* zirconium disilicide (ZrSi₂) [Cmcm], zirconium-site vacancy: RPBE + transition-state theory with r2SCAN vibrations (remark: the same calculation in r2SCAN missed its lab check on diffusion in compounds; a lower path may exist) log10 of the defect's own diffusion coefficient in cm²/s at 300 °C (along a) -41.3
* zirconium trialuminide (Al₃Zr) [Pm3̄m], aluminum-site vacancy: r2SCAN + transition-state theory with r2SCAN vibrations (remark: this method missed its lab check on diffusion in compounds) log10 of the defect's own diffusion coefficient in cm²/s at 300 °C -10.8
* vacant Ni site on the Ni/Si-terminated (010) facet of NiSi (structure type MnP), ideal cut: PBEsol + transition-state theory with r2SCAN vibrations (remark: the same calculation in r2SCAN missed its lab check on pure metals' adatoms; its lowest form is Si vacancy plus Ni vacancy plus Si on Ni's site plus Ni adatom; a lower path may exist; a lower form of the defect may exist; this ideal face wouldn't be stable in equilibrium) log10 of the defect's own diffusion coefficient in cm²/s at 300 °C (along [100]) -6.2, log10 of the surface mass-transport diffusivity δD in cm³/s at 100 °C (along [100], stoichiometric crystal) -20.4, log10 of the surface mass-transport diffusivity δD in cm³/s at 300 °C (along [100], stoichiometric crystal) -16.3, log10 of the surface mass-transport diffusivity δD in cm³/s at 400 °C (along [100], stoichiometric crystal) -15.1
* Cu adatom on the mixed Al–Cu termination of C2/m CuAl(201̄), top atoms shifted to the lowest form found in the cut's own cell, cell with β = 125°: r2SCAN + transition-state theory with r2SCAN vibrations (remark: this method missed its lab check on pure metals' adatoms; this form of the face wouldn't be stable in equilibrium) log10 of the defect's own diffusion coefficient in cm²/s at 300 °C (along [0-10]) -7.9, log10 of the surface mass-transport diffusivity δD in cm³/s at 100 °C (along [0-10], stoichiometric crystal) -27.9, log10 of the surface mass-transport diffusivity δD in cm³/s at 300 °C (along [0-10], stoichiometric crystal) -21.7, log10 of the surface mass-transport diffusivity δD in cm³/s at 400 °C (along [0-10], stoichiometric crystal) -20.0
* Al surface vacancy on Al-terminated D0_22-Al₃Hf(001), top atoms shifted to the lowest form found in the cut's own cell: RPBE + transition-state theory with r2SCAN vibrations (remark: the same calculation in r2SCAN missed its lab check on pure metals' adatoms) log10 of the defect's own diffusion coefficient in cm²/s at 300 °C -5.8, log10 of the surface mass-transport diffusivity δD in cm³/s at 100 °C (stoichiometric crystal) -18.9, log10 of the surface mass-transport diffusivity δD in cm³/s at 300 °C (stoichiometric crystal) -15.9, log10 of the surface mass-transport diffusivity δD in cm³/s at 400 °C (stoichiometric crystal) -15.1
* Si atom adsorbed on the Si termination of MnP-type PdSi(011), ideal cut, lowest-energy termination: PBEsol + transition-state theory with r2SCAN vibrations (remark: the same calculation in r2SCAN missed its lab check on pure metals' adatoms; this ideal face wouldn't be stable in equilibrium) log10 of the defect's own diffusion coefficient in cm²/s at 300 °C (across [100]) -6.3, log10 of the surface mass-transport diffusivity δD in cm³/s at 100 °C (across [100], stoichiometric crystal) -20.0, log10 of the surface mass-transport diffusivity δD in cm³/s at 300 °C (across [100], stoichiometric crystal) -16.3, log10 of the surface mass-transport diffusivity δD in cm³/s at 400 °C (across [100], stoichiometric crystal) -15.3
* the Al vacancy on Al-terminated CsCl-type ScAl(100), ideal cut, lowest-energy termination: r2SCAN + transition-state theory with r2SCAN vibrations (remark: this method missed its lab check on pure metals' adatoms; uses lower magnetic states in which it wasn't relaxed) log10 of the defect's own diffusion coefficient in cm²/s at 300 °C -12.7, log10 of the surface mass-transport diffusivity δD in cm³/s at 100 °C (stoichiometric crystal) -31.8, log10 of the surface mass-transport diffusivity δD in cm³/s at 300 °C (stoichiometric crystal) -23.9, log10 of the surface mass-transport diffusivity δD in cm³/s at 400 °C (stoichiometric crystal) -21.6
* Si vacancy on Ni-terminated δ-Ni2Si(100), ideal cut, lowest-energy termination: PBEsol + transition-state theory with r2SCAN vibrations (remark: the same calculation in r2SCAN missed its lab check on pure metals' adatoms; its lowest form is Ni vacancy plus Ni on Si's site; a lower path may exist) log10 of the defect's own diffusion coefficient in cm²/s at 300 °C (along [010]) -14.6, log10 of the surface mass-transport diffusivity δD in cm³/s at 100 °C (along [010], stoichiometric crystal) -49.4, log10 of the surface mass-transport diffusivity δD in cm³/s at 300 °C (along [010], stoichiometric crystal) -35.8, log10 of the surface mass-transport diffusivity δD in cm³/s at 400 °C (along [010], stoichiometric crystal) -32.1
* V_Ru on hcp Ru(101̄2), ideal cut, lowest-energy termination: RPBE + transition-state theory with r2SCAN vibrations (remark: the same calculation in r2SCAN missed its lab check on pure metals' adatoms) log10 of the defect's own diffusion coefficient in cm²/s at 300 °C (along [010]) -12.0, log10 of the surface mass-transport diffusivity δD in cm³/s at 100 °C (along [010]) -35.1, log10 of the surface mass-transport diffusivity δD in cm³/s at 300 °C (along [010]) -26.4, log10 of the surface mass-transport diffusivity δD in cm³/s at 400 °C (along [010]) -24.0
* the W adatom on bcc W(110), ideal cut: r2SCAN + transition-state theory with r2SCAN vibrations (remark: this method missed its lab check) log10 of the defect's own diffusion coefficient in cm²/s at 300 °C (across [001]) -11.0, log10 of the surface mass-transport diffusivity δD in cm³/s at 100 °C (across [001]) -40.5, log10 of the surface mass-transport diffusivity δD in cm³/s at 300 °C (across [001]) -29.8, log10 of the surface mass-transport diffusivity δD in cm³/s at 400 °C (across [001]) -26.9
* Ti adatom on TiSi(010) (FeB-type, Si/Ti-terminated), ideal cut: RPBE + transition-state theory with r2SCAN vibrations (remark: the same calculation in r2SCAN missed its lab check on pure metals' adatoms; its lowest form is Ti on Si's site plus Si adatom; may not be converged with the cell's size; uses lower magnetic states in which it wasn't relaxed; this ideal face wouldn't be stable in equilibrium) log10 of the defect's own diffusion coefficient in cm²/s at 300 °C (along [001]) -16.0, log10 of the surface mass-transport diffusivity δD in cm³/s at 100 °C (along [001], stoichiometric crystal) -45.0, log10 of the surface mass-transport diffusivity δD in cm³/s at 300 °C (along [001], stoichiometric crystal) -32.1, log10 of the surface mass-transport diffusivity δD in cm³/s at 400 °C (along [001], stoichiometric crystal) -28.5
* Si atom adsorbed on the Si termination of ThSi₂-type LaSi₂(112), ideal cut, lowest-energy termination: r2SCAN + transition-state theory with r2SCAN vibrations (remark: this method missed its lab check on pure metals' adatoms; this ideal face wouldn't be stable in equilibrium) log10 of the defect's own diffusion coefficient in cm²/s at 300 °C (across [-110]) -13.0
* vacant Al site on the Al/Ru-terminated (110) facet of Ru₂Al₃ (structure type Os₂Al₃), ideal cut: r2SCAN + transition-state theory with r2SCAN vibrations (remark: this method missed its lab check on pure metals' adatoms; its lowest form is Ru vacancy plus Ru on Al's site; this ideal face wouldn't be stable in equilibrium; uses lower magnetic states in which it wasn't relaxed) log10 of the defect's own diffusion coefficient in cm²/s at 300 °C (across [-110]) -15.3, log10 of the surface mass-transport diffusivity δD in cm³/s at 100 °C (across [-110], stoichiometric crystal) -54.0, log10 of the surface mass-transport diffusivity δD in cm³/s at 300 °C (across [-110], stoichiometric crystal) -38.1, log10 of the surface mass-transport diffusivity δD in cm³/s at 400 °C (across [-110], stoichiometric crystal) -33.7
* Si-site vacancy at the Si-terminated surface of the MnP-type IrSi(011) slab, ideal cut, lowest-energy termination: PBEsol + transition-state theory with r2SCAN vibrations (remark: the same calculation in r2SCAN missed its lab check on pure metals' adatoms; the perfect crystal would probably distort at 0 K; a lower path may exist; the crystal distorts easily, so it may depend on the cell) log10 of the defect's own diffusion coefficient in cm²/s at 300 °C (along [100]) -24.2
* Al-site vacancy at the Al-terminated surface of the CsCl-type RhAl(210) slab, ideal cut, lowest-energy termination: PBEsol + transition-state theory with r2SCAN vibrations (remark: the same calculation in r2SCAN missed its lab check on pure metals' adatoms) log10 of the defect's own diffusion coefficient in cm²/s at 300 °C (across [001]) -20.4, log10 of the surface mass-transport diffusivity δD in cm³/s at 100 °C (across [001], stoichiometric crystal) -44.1, log10 of the surface mass-transport diffusivity δD in cm³/s at 300 °C (across [001], stoichiometric crystal) -31.6, log10 of the surface mass-transport diffusivity δD in cm³/s at 400 °C (across [001], stoichiometric crystal) -28.2
* calcium monosilicide (CaSi) [Cmcm], interstitial silicon: PBEsol + transition-state theory with r2SCAN vibrations (remark: the same calculation in r2SCAN missed its lab check on diffusion in compounds; a lower path may exist) log10 of the defect's own diffusion coefficient in cm²/s at 300 °C (along b) -5.7